Simulation summary

the reaction Al(CH3)F* → AlF* + CH3* on Mo(321); harmonic transition-state theory on rev-vdW-DF2 (remark: this method missed its lab check on barriers); log10 of the forward rate constant in s⁻¹ (200 °C): 12.1; log10 of the forward rate constant in s⁻¹ (300 °C): 12.2; log10 of the forward rate constant in s⁻¹ (400 °C): 12.2; log10 of the backward rate constant in s⁻¹ (300 °C, per site at unit coverages): 6.7
complexation equilibrium [SiF5(H2O)]⁻(aq) + F⁻(aq) ⇌ [SiF6]²⁻(aq) + H2O; ωB97M-V/SMD//B3LYP-D4 with 12 explicit outer waters plus a DLPNO-CCSD(T) correction found without them (remark: the same calculation in ωB97M-V/SMD missed its lab check; the method's mean absolute error on like measurements is 2.3 log units); log10 of the binding constant at 25 °C: 1.6
platinum substituted for one ruthenium atom 4.2 Å beneath the CsCl-type RuSi(110) surface terminated by both ruthenium and silicon; rev-vdW-DF2; height of Pt above the clean surface's top atoms: -4.26 Å; displacement of Pt from the lattice site: 0.01 Å; distance from Pt to the nearest Si: 2.59 Å; distance from Pt to the nearest Ru: 2.86 Å; Bader charge of Pt: -1.00 e; largest displacement of a host atom: 0.11 Å
gas-phase electron-impact dissociative ionization e + SiF3Cl → SiF3⁺ + Cl + 2e; CCSD(T)//ωB97X-D3(BJ) (remark: not checked against measurements); thermochemical threshold energy at 0 K: 14.13 eV